According to DFT (PBEsol), Mg2ScAl3O8 (R-3m) has a mean electronic relative permittivity of 3.368, a mean lattice thermal conductivity at 300 K of 24.66 W/(m K), a lattice thermal conductivity across the c axis at 300 K of 22.30 W/(m K), a lattice thermal conductivity along the c axis at 300 K of 29.39 W/(m K), a mean lattice thermal conductivity at 300 K with a single isotope of each element of 24.87 W/(m K) and a long-wavelength refractive index (mean over directions) of 1.835.

At the mBJ level, Mg3BN3 (P4/mmm) shows a calculated smallest direct gap of 1.374 eV.

At the r2SCAN0 level, GaAl2B2Sb5 (No. 160) (under uniaxial strain of -1.5% in the [0001] direction) shows a volume of 24.0 Å³/atom.

According to r2SCAN meta-GGA, LaNiGe2 (No. 166) has a lattice constant a of 4.049 Å, a lattice constant c of 16.48 Å, a density of 7.299 g/cm³ and a mean distance to the nearest neighbour of 2.610 Å.

According to HSE06 hybrid DFT, NiAs-type PtSn (biaxially strained by +0.75% in the (0001) plane) has a density of states within about 0.2 eV of the Fermi level of 0.304 states/eV per atom, a mean Fermi velocity of 12.57 10⁵ m/s, an energy relative to the unstrained cell of 1.823 meV/atom and a mean in-plane stress, positive in tension of 2.091 GPa.

At the DFT-LDA level, 1T-TiSe2 (P-3m1) shows a density of states within about 0.2 eV of the Fermi level of 0.336 states/eV per atom and a mean Fermi velocity of 4.472 10⁵ m/s.

At the DFT (PBEsol) level, ordered PtSe0.5S0.5 (No. 69) (under uniaxial strain of -1.5% in the [100] direction) shows a lowest optical phonon at the zone centre (negative if imaginary) of 65.33 cm⁻¹.

According to DFT-LDA, Zr6Zn2AlIn3 (No. 107) (lattice parameters set to Ti6Zn2AlIn3 values) has a calculated band gap of 0.00 eV.